Relaxed structures from a DFT study of the gas-phase ligand exchange InCl3 + GeH4 → InHCl2 + GeH3Cl

They can include metastable forms and fragments. Learned potentials proposed many of the starting structures.

The products' complex (3 Cl, 1 Ge, 4 H and 1 In atoms, singlet), relaxed in ωB97X-D3(BJ):
9
pbc="F F F"
In -1.684 -0.722 0.789
Cl -1.751 1.463 1.593
Cl -0.532 -0.084 -1.535
Cl 0.273 -1.739 1.573
Ge 1.437 0.576 -0.755
H 1.862 1.592 -1.816
H -3.049 -1.598 0.3
H 2.301 -0.677 -0.751
H 1.143 1.19 0.603
